DFT results

Calculations on ordered SiSbTe0.5S2.5 (space group P1, triclinic) with HSEsol (remark: doubtful: it includes the strain energy of another functional's geometry) yield an alloy formation enthalpy from the R-3 parent compounds SiSbTe3 and SiSbS3 of 3.956 meV/atom.